Calculated properties

Crystal; Symmetry; System; Method; Remark; Formation enthalpy [eV]
RuHf2Ge2; P4/mbm, tetragonal; neutral Hf on the Ru site, 30 atoms per supercell, pure elements as reference; r2SCAN+SOC; doubtful: it includes the strain energy of another functional's geometry; 2.0
LiTaCoAl; F-43m; neutral Al vacancy, 32-atom cell, from the pure elements; PBEsol; -; 4.7
Ru9MoNb2; P4/mmm, tetragonal; neutral Mo vacancy, 48 atoms per supercell, pure elements as reference; r2SCAN+D3(BJ); -; 3.6
W3Mo2GeSi9; Fmm2; neutral Ge-on-W antisite (next to 3 Ge and 7 Si), 45-atom cell, from the pure elements; r2SCAN+rVV10; -; 5.6
CoFe6MnB4; Cmm2, orthorhombic; neutral Mn on the B site (next to 2 B, 2 Co, 4 Fe and 2 Mn), 36 atoms per supercell, pure elements as reference; MACE-MPA-0 (machine-learned potential); -; 2.5
PtSn2TiS8; P2/m, monoclinic; neutral S vacancy (next to 2 Sn and 1 Ti), 24 atoms per supercell, pure elements as reference; rVV10; -; 1.2
ScMgNO; P4/mmm, tetragonal; neutral O vacancy, 32 atoms per supercell, pure elements as reference; mBEEF; -; 6.9
CrGeO4; I4_1md, tetragonal; neutral O vacancy (next to 2 Cr and 1 Ge), 36 atoms per supercell, pure elements as reference; r²SCAN; -; 2.8
BiTl2ScS4; P2/m, monoclinic; neutral interstitial H atom, 32 atoms per supercell, pure elements as reference; revTPSS; doubtful: it includes the strain energy of another functional's geometry; 1.6
Al4N3P; Cmc2_1, orthorhombic; neutral N vacancy (site 2 of 2), 48 atoms per supercell, pure elements as reference; PET-OMat-S+D3(BJ) (machine-learned potential); -; 4.7
Al4Ga3AuBa2; P-4m2, tetragonal; neutral Al on the Ga site (5-fold site), 30 atoms per supercell, pure elements as reference; HSE06; doubtful: it includes the strain energy of another functional's geometry; 0.4
Al2Ga2NP3; R3m, rhombohedral; neutral N vacancy, 32 atoms per supercell, pure elements as reference; HSE06; doubtful: it includes the strain energy of another functional's geometry; 2.2
Al2MgBa2As4; C2/m, monoclinic; neutral Al vacancy, 36 atoms per supercell, pure elements as reference; PBEsol; -; 1.9
NbTa2K3O9; Cmmm, orthorhombic; neutral interstitial F atom, 30 atoms per supercell, pure elements as reference; SevenNet-l3i5 (machine-learned potential); -; 0.7
MgAgF4; P21/c; neutral Mg vacancy, 24-atom cell, from the pure elements; rev-vdW-DF2; doubtful: it includes the strain energy of another functional's geometry; 10.3
Al2Pt7Ca3; C2/m, monoclinic; neutral Pt on the Ca site (20-fold site), 36 atoms per supercell, pure elements as reference; HSE06; doubtful: it includes the strain energy of another functional's geometry; 2.2
Hg4CdAs2I4; P2_1, monoclinic; neutral As vacancy (site 1 of 2), 44 atoms per supercell, pure elements as reference; optB88-vdW; doubtful: it includes the strain energy of another functional's geometry; 0.7
MoW2Nb2Ta; Amm2, orthorhombic; neutral Mo vacancy, 24 atoms per supercell, pure elements as reference; r²SCAN; -; 3.8
Sc3Rh2PdGa3; P31m; neutral Rh-on-Ga antisite, 27-atom cell, from the pure elements; r²SCAN; -; 0.5
CuNi4Zr; F-43m, cubic; neutral Zr on the Cu site, 24 atoms per supercell, pure elements as reference; r²SCAN; -; -0.4
Y8Si5As; I-4, tetragonal; neutral As on the Si site (site 1 of 2), 28 atoms per supercell, pure elements as reference; r²SCAN; -; -1.5
AgLaMgSi2; I-4m2, tetragonal; neutral Si on the Mg site, 25 atoms per supercell, pure elements as reference; r²SCAN; -; 1.4
AgPtF6; R-3, rhombohedral; neutral F vacancy, 32 atoms per supercell, pure elements as reference; r2SCAN+SOC; doubtful: it includes the strain energy of another functional's geometry; 2.9
TaMo2TiSi4; Pmm2, orthorhombic; neutral Mo on the Ti site, 32 atoms per supercell, pure elements as reference; BLYP; doubtful: it includes the strain energy of another functional's geometry; 0.9